Computed values

| crystal | space group | system | theory | remark | result |
|---|---|---|---|---|---|
| binding of Cl⁻ to [SnCl2(H2O)4]²⁺ in aqueous solution to form [SnCl3(H2O)3]⁺ and H2O | - | - | ωB97M-V/SMD//B3LYP-D4 with 12 explicit outer waters | this method missed its lab check; the method's mean absolute error on like measurements is 1.8 log units | log₁₀ K_bind (25 °C) 3.8; standard reaction free energy ΔG° at 25 °C -21.4 kJ mol⁻¹ |
| Ga2O3 in the amorphous state | - | O atom (bonded to 3 Ga; 3.38 Å from the defect) at an O vacancy holding two H (charge +2; as one H on metal and a hydroxyl; the missing O was bonded to 3 Ga; nearest metals Ga at 1.8 Å, Ga at 1.9 Å, Ga at 2.4 Å, Ga at 3.1 Å and Ga at 3.5 Å) | LAK on r²SCAN geometries | such values missed their lab check; a learned potential made the glass | oxygen-17 quadrupolar coupling C_Q 5.71 MHz |
| W2/(NH2 + H)/Si(100)-(2×1) (one pair on each dimer, all NH2 on the same side of the row) | - | most stable structure found, including reactions with the surface | PBEsol | the same calculation in r2SCAN+rVV10 missed its lab check; an atom lies within the surface; may include a change of the surface itself; includes the cost of raising sunken adatoms to the surface; it reacts with the surface, and a lower structure may well be missing | per-atom dissociation energy of the supported cluster into isolated adatoms 0.65 eV |
| N on O's site in amorphous In-Ga oxide (In:Ga = 1:2) | - | at an O site originally bonded to Ga at 1.88 Å, Ga at 1.91 Å, Ga at 1.95 Å, Fermi level at the conduction band minimum, against ½N2 and ½O2 | HISS | a learned potential made the glass; not checked against measurements, and a related check on crystals missed; a single hole may be bound too weakly; one site in one model | formation energy of the defect in the 0 charge state 4.45 eV |
| Pt4 cluster on Ir(111) | - | lowest-lying isomer found, unreacted with the support | PBEsol | the same calculation in r2SCAN+rVV10 missed its lab check; a larger cell may hold a lower, longer shape; the program warned about an electronic state | cluster binding energy per atom with respect to atoms in vacuum (> 0 if bound) 5.80 eV |
| platinum dialuminide(100) slab | No. 225 | fluorite-type structure, 17.7 Å slab, with a stepped cut in a cell of 4.17 × 8.34 Å, on one of the slab's two faces, for the Al atom 2.27 Å below the outermost atom | r²SCAN | - | QTAIM atomic charge 1.84 e; shortest Al-Pt interatomic distance 2.661 Å |
| acid ionization reaction C8H5O4⁻(aq) ⇌ H⁺(aq) + C8H4O4²⁻(aq) | - | ligand, in any protonation state: phthalate | PBE0-D3(BJ)/SMD//B3LYP-D4 with no outer waters and a literature proton hydration energy | the same calculation in ωB97M-V/SMD missed its lab check; the method's mean absolute error on like measurements is 3.8 log units | dissociation constant (pKa, 25 °C) 8.1 |
| anatase-type TiO2 with Ti-site co-doping by 2 Ga and 1 W per 16 formula units | - | lowest-energy configuration in the search, zero-stress geometry, symmetry P-4m2 | DD-PBE0 on r²SCAN+rVV10 geometries | not checked against measurements | computed bandgap 3.68 eV |
| bare NiAl (110) substrate | - | surface Al atom (bonded to 6 Ni and 2 Al, and to F of the adsorbate; 0.2 Å above the adsorbate-free surface's top heavy atom; one of 2 alike) beside intact adsorbed TaF5, adsorbed at an areal density of 1.08/nm² | r²SCAN on r²SCAN+rVV10 geometries | - | ground-state QTAIM charge of Al 1.87 e; Bader charge of Al with the core hole (hole charge included) 0.53 e |
| underdense amorphous InGaZnO4 of density 4.75 g/cm³ | - | O atom (bonded to 1 In and 1 Ga at 1.77 to 1.98 Å), no defects, quench #4 | LAK on r²SCAN geometries | such values missed their lab check; a learned potential made the glass | oxygen-17 quadrupolar coupling C_Q -5.61 MHz |
| splitting of chemisorbed SiBrI into adsorbed SiI and a bromine adatom on Si-terminated MoSi2(112) with the tetragonal structure | - | - | harmonic transition-state theory on optB88-vdW//rev-vdW-DF2 | the same calculation in rev-vdW-DF2 missed its lab check on barriers; the surface itself rearranges | log10 of the reverse rate constant in s⁻¹ at 300 °C, per site at unit coverages 8.3 |
| cleavage of the Si(OH)2–Cl bond in gas-phase SiCl(OH)2 | - | - | r²SCAN-D4//ωB97X-D3(BJ) | not checked against measurements | energy required to break the bond at T = 0 K 3.05 eV |
| gas-phase reaction SiCl3(OMe) → SiCl2(OMe) + Cl | - | - | a collision-limit estimate on CCSD(T)//PBE0-D3(BJ) | not checked against measurements | upper bound on log10(k∞/s⁻¹) at 200 °C -33.9; upper bound on log10(k∞/s⁻¹) at 300 °C -24.9; upper bound on log10(k∞/s⁻¹) at 400 °C -18.6 |
| free-standing HfO2 slab (parent phase: tetragonal P42/nmc, orientation: (101), cation layers: 3) | - | each surface loses 4 O per 45 Å² cell and gains 2 F per O lost, hkl referred to a 3.6 × 3.6 × 5.2 Å cell | r²SCAN+rVV10 | not checked against measurements | E_rel of the parent crystal (reference: bulk monoclinic P21/c) 127.8 meV per cation |
| polar orthorhombic (Pca21) ZrO2 with Ba on 6.25% of the cation sites and compensating vacancies on 3.12% of the O sites | - | (111) film at -2% biaxial strain, one quasi-random Zr30Ba2O62 cell, single domain, axis 1 the long one and 3 along the polarization as counted from fluorite | LDA | not checked against measurements | piezoelectric stress coefficient e33 -3.01 C/m2; piezoelectric stress coefficient e31 -1.21 C/m2; piezoelectric stress coefficient e32 -2.67 C/m2; piezoelectric stress coefficient e15 -0.24 C/m2; piezoelectric stress coefficient e24 0.56 C/m2 |
| added Zn atom in a-Al2O3 | - | charge state q = +2, electron chemical potential at midgap, average over the cells' most stable sites | PBEsol on r²SCAN geometries | not checked against measurements; a learned potential made the glass | dissolution energy relative to bulk Zn 0.54 eV; solution energy (atomic Zn reference) -1.04 eV |
| Al(CH3)2Cp adsorbed on Al-terminated Al3Ta(110) | - | - | rev-vdW-DF2 | this method missed its lab check; some starts fell apart, so it may be short-lived | formation energy (against Al(CH3)2Cp(g)) -1.53 eV; formation energy E_f with respect to solid aluminum and gaseous CH4 and H2 5.52 eV |
| gas-phase dissociation GaMe2(OH) → GaMe(OH) + CH3 | - | - | ωB97M-V//ωB97X-D3(BJ) | not checked against measurements | energy required to break the bond at T = 0 K 3.18 eV |
| gaseous TaO2Br | - | name: bromodioxotantalum | r²SCAN-D4//ωB97X-D3(BJ) | not checked against measurements | IE_v 10.35 eV; first adiabatic ionization energy 10.15 eV; vertical first electron affinity 2.64 eV; adiabatic electron affinity 2.77 eV; vertical photodetachment energy of the anion 3.02 eV |
| gas-phase electron-impact dissociative ionization Ir(O)H + e⁻ → O⁺ + IrH + 2e⁻ | - | - | B2GP-PLYP-D3(BJ)//ωB97X-D3(BJ) | not checked against measurements | thermochemical threshold E_th(0 K) 18.50 eV |
| cleavage of the OsS–S bond in gas-phase OsS2 | - | - | r²SCAN-D4//ωB97X-D3(BJ) | not checked against measurements | energy required to break the bond at T = 0 K 5.47 eV |
| amorphous hydrogenated silicon carbide (a-SiC:H) containing 42 at.% hydrogen (Si40C44H60 model) | - | reaction Si-CH3 + HCl → Si-Cl + CH4 of one molecule with one Si-CH3 bond, at a representative 1.89 Å Si–C bond, with the attacked Si coordinated by 4 C, and the leaving C by 3 H and 1 Si at 111°, 111° and 112° to that bond | transition-state theory on r²SCAN+rVV10 | not checked against measurements; the glass is a bond-switching model; no tunnelling or back reaction | base-10 logarithm of the ZPE-inclusive rate prefactor in s⁻¹ at 25 °C 13.1; decadic logarithm of the rate coefficient in s⁻¹ for a molecule in the site neighbouring the bond at 400 °C 7.4; log₁₀ k_eff (effective rate per bond in s⁻¹, equilibrium with 1 bar gas, 400 °C) -5.8; base-10 logarithm of the ZPE-inclusive rate prefactor in s⁻¹ at 400 °C 12.8; decadic logarithm of the rate coefficient in s⁻¹ for a molecule in the site neighbouring the bond at 900 °C 9.6; log₁₀ k_eff (effective rate per bond in s⁻¹, equilibrium with 1 bar gas, 900 °C) -1.0 |
| unsupported (11-20) slab of corundum-type α-Al2O3 (space group R-3c) containing 6 cation layers | - | hkl in the 4.8 × 4.8 × 13.0 Å cell setting, 1 H2O/36 Å² adsorbed on each face | one-shot HSE06 on r²SCAN+rVV10 orbitals and geometries | not checked against measurements; sensitive to the arrangement of H; the k-mesh can miss a band edge | E_vac − E_CBM(bulk) averaged over both faces -0.31 eV |
| acid hydrolysis of the Si–Cl bond in SiCl2(OH)-Cl by aqueous H3O⁺ | - | 1 M etchant, 3 more waters treated explicitly, associative channel | ωB97M-V/C-PCM//B3LYP-D4 | this method missed its lab check; the change with temperature is unreliable; probably too high, as the hydronium must stay beside the bond | common logarithm of the transition-state theory (TST) rate per bond per second in 1 molar etchant at 80 °C -1.6; common logarithm of the transition-state theory (TST) rate per bond per second in 1 molar etchant at 160 °C -1.0 |
| gold | No. 225 | isolated [100] nanowire with a diameter of 0.57 nm, made, 6 atoms per period | r²SCAN | this method missed its lab check on elements' work functions; partly reconstructed from the ideal cut; may not be converged in k-points | work function 5.37 eV |
| O vacancy whose neighbors include 2 N in place of 2 O, near the interface of a-HfO2 on a-InGaZn4O7 | - | a-InGaZn4O7 side of interface 1, d = 0.6 Å | HSE06 | one site in one model; one charge is only metastable; includes a wider rearrangement of the stack; this method missed its lab check | (0/-1) charge transition level above the VBM of amorphous InGaZn4O7 4.59 eV; (0/-2) charge transition level above the VBM of amorphous InGaZn4O7 3.75 eV |
| a single Rh adatom at an A step (with a square microfacet), with Sn in every second site of its edge, of Rh(111) | - | - | transition-state theory on RPBE with PBEsol's prefactor | the same calculation in r2SCAN+rVV10 missed its lab check on barriers; the added element's arrangement is assumed; only a scale, as the barrier is under 3 kT | terrace diffusion hop rate per path at 250 °C 1.2e+11 s⁻¹; terrace diffusion hop rate per path at 400 °C 2.2e+11 s⁻¹ |
| the reaction Ru(dmbd)* → Ru* + dmbd* on Ru(10-15) | - | dmbd: 2,3-dimethylbutadiene | optB88-vdW//rev-vdW-DF2 | this method puts whole depositions too far uphill | reaction energy with each species adsorbed separately -0.23 eV |
| bare Cu(111) surface | - | P atom (bonded to 3 H, and to Cu of the surface) of intact adsorbed PH3, adsorbed at an areal density of 1.14/nm² | RPBE ΔSCF on r²SCAN+rVV10 geometries | not checked against measurements | phosphorus 2p3/2 core-electron binding energy shift (ΔCEBE) from P bonded to 3 H in gaseous PH3, after addition of the work function of the surface without adsorbate -1.45 eV |
| oxygen vacancy with incorporated sulfur near the interface between amorphous Al2O3 and the amorphous InGaZnO4 beneath it | - | a-InGaZnO4 side of interface 2, d = 0.7 Å | r²SCAN | one site in one model; shallow levels aren't counted; includes a wider rearrangement of the stack | equilibrium trap charge state with E_F at E_v of a-InGaZnO4 4 e; most stable charge state when E_F lies at the CBM of a-InGaZnO4 0.00 e |
| elementary step Al(N(CH3)2)I* → AlI* + N(CH3)2* over γ-TiAl(110) with Al termination | - | - | r²SCAN+rVV10//rev-vdW-DF2 | this method puts whole depositions too far uphill; the slab's lower magnetic state isn't used | reaction energy with each species adsorbed separately 0.48 eV |
| bixbyite indium oxide | - | Zn atom occupying an In lattice site, charge +1, spin 1, on the In site with 6 O at a mean 2.19 Å, about C2 symmetry, nucleus: In with 6 O at 2.15 to 2.26 Å, 2.26 Å from the atom with the most spin, mean of 2 alike | PBEsol on HSE06 geometries | a lower, rearranged state exists | C_Q(¹¹⁵In) 156 MHz; site spin magnetisation (Voronoi-cell integration) -0.004 electrons |